Simulation summary

| Crystal | Space group | Case | Functional | Remark | Result |
|---|---|---|---|---|---|
| hydroxylated hexagonal La2O3(0001), with 10.0 OH per nm² | - | surface O atom (bonded to 2 La, and to Ta of the adsorbate; 0.2 Å above the adsorbate-free surface's top heavy atom) beside the adsorbed product of the step O-H* + TaCl5 → O-TaCl4* + HCl, coverage 0.83 per nm² | r2SCAN+rVV10 | one of several forms of this termination; the surface is metastable, as it has a lower form; the product may have lower forms | shortest bond length O-La 2.69 Å; longest bond length O-La 2.73 Å; bond length O-Ta (to the adsorbate) 1.74 Å |
| amorphous In2O3 | - | O atom (bonded to 4 In at 2.08 to 2.58 Å), defect-free, quenched sample 5 | HSE06 on r2SCAN geometries | such values missed their lab check; a learned potential made the glass | quadrupole coupling C_Q of ¹⁷O 4.79 MHz |
| ceria (CeO2) | Fm-3m | interstitial Pd | r2SCAN | the spin is unsure; a lower state may be missing | unpaired electrons (charge +4) 0.0; unpaired electrons (charge +3) 1; unpaired electrons (charge +2) 0.0; unpaired electrons (charge +1) 1; unpaired electrons (charge 0) 0.0; unpaired electrons (charge -1) 1 |
| amorphous InGaZnO4 (cooled at 3 K/ps) | - | O atom (bonded to 1 In, 1 Ga and 1 Zn; 2.36 Å from the defect) at interstitial H (charge -1; as H on metal; nearest metals Zn at 1.6 Å, Ga at 1.7 Å, Zn at 3.0 Å, Ga at 3.2 Å and In at 3.3 Å) | r2SCAN | not checked against measurements; a learned potential made the glass; usually not the lowest form at this charge; without the cell's charged background, about 0.2 eV higher per unit of positive charge; with the core hole its sign may differ | initial-state O 1s binding-energy shift (relative to its element's mean in the defect-free film) -0.67 eV; initial-state O 1s binding-energy shift (relative to the same atom without the defect) -0.49 eV |
| alpha-quartz SiO2 | P3221 | Hf on Si's site next to Hf on Si's site, in its lowest form at each charge | HSE06 | the pair may not be bound; not checked against measurements | change in formation energy at a hydrostatic volume change of -1.5% (charge 0) 132 meV; change in formation energy at a hydrostatic volume change of +1.5% (charge 0) -125 meV; change in formation energy at -2% biaxial strain in the (001) plane (charge 0) 350 meV; change in formation energy at +2% biaxial strain in the (001) plane (charge 0) -319 meV; change in formation energy at -1% strain under uniaxial stress along [100] in the most favourable orientation (charge 0) 55 meV; change in formation energy at +1% strain under uniaxial stress along [100] in the most favourable orientation (charge 0) -122 meV |
| reaction Ni(EtCp)2* → Ni(EtCp)* + (EtCp)* on Ni/Si-terminated NiSi(010) (axes b < a < c) | - | - | optB88-vdW//rev-vdW-DF2 | the same calculation in rev-vdW-DF2 missed its lab check; DFT didn't follow the whole path | activation barrier from the adsorbed reactant 1.28 eV; energy of the transition state relative to the gas-phase reactant -1.16 eV |
| BP | F-43m | cleavage on the (100) plane, cut between atomic planes 1.13 Å apart, with P outermost on one side and B on the other | r2SCAN | - | largest atomic magnetic moment (at a rigid opening of 1.4 Å) 0.30 μB; largest atomic magnetic moment (at a rigid opening of 1.9 Å) 0.47 μB; largest atomic magnetic moment (at a rigid opening of 2.6 Å) 0.53 μB; largest atomic magnetic moment (at a rigid opening of 3.6 Å) 0.55 μB |
| gaseous Hf(NH2)(NMe2) | - | name: amido(dimethylamido)hafnium | G0W0@ωB97X-D3(BJ)//ωB97X-D3(BJ) | not checked against measurements | binding energy of occupied level 7 (counted from the highest, with levels of like energy grouped) 15.2 eV; binding energy of occupied level 8 (counted from the highest, with levels of like energy grouped) 15.6 eV; binding energy of occupied level 9 (counted from the highest, with levels of like energy grouped) 16.0 eV; binding energy of occupied level 10 (counted from the highest, with levels of like energy grouped) 20.0 eV; binding energy of occupied level 11 (counted from the highest, with levels of like energy grouped) 23.0 eV; binding energy of occupied level 12 (counted from the highest, with levels of like energy grouped) 25.6 eV |
| gaseous NbCl3 | - | name: niobium trichloride | binary-encounter-Bethe (BEB) theory on G0W0 levels//ωB97X-D3(BJ) | not checked against measurements | peak total electron-impact ionization cross section 15.2 Å²; electron energy at the peak of the ionization cross section 68 eV |
| baddeleyite-type HfO2 | - | Sc substitutional on Hf next to a Si substitutional on Hf, charge -2, spin 1/2, about C1 symmetry, nucleus: Hf with 7 O at 2.03 to 2.25 Å, 3.44 Å from the atom with the most spin | PBEsol on HSE06 geometries | the isotropic part lacks core polarization | isotropic ¹⁷⁷Hf hyperfine coupling a 14.5 MHz; axial ¹⁷⁷Hf hyperfine coupling b (A∥ = a + 2b) 1.02 MHz |
| aqueous Ti-O scission with HF as the etching species (Ti(OH)2F-OTi(OH)3 cluster for TiO2) | - | 3 further explicit waters, etchant at 1 mol/L, an alternative to the lowest path found, a path on which the metal first binds the new group | ωB97M-V/SMD//B3LYP-D4 | this method missed its lab check; the metal has fewer neighbors than in many solids, so may react far more easily than its film; the metal may hold too few waters; ωB97M-V's barriers on metals are below measured ones; forms with a further bridge, which can be much lower, were left out | Gibbs energy barrier at 25 °C (largest rise from the reactants or any minimum reached first) 49.3 kJ/mol |
| Cu substituting for Sc at the coincidence interface of Al3Sc(111) with N-terminated wurtzite AlN(000-1) | - | one solute atom per 1.16 nm², matched at 4:13 surface cells, rotated by 13.9°, AlN strained by 3.2% and 3.2% | r2SCAN | not checked against measurements; an idealized interface, with no sites tried inside the AlN; the conductor would break within itself first; the fracture surfaces are metastable | free-surface segregation energy from a substitutional site in bulk Al3Sc (negative if bound) (solute on the Al3Sc fracture surface) -1.51 eV |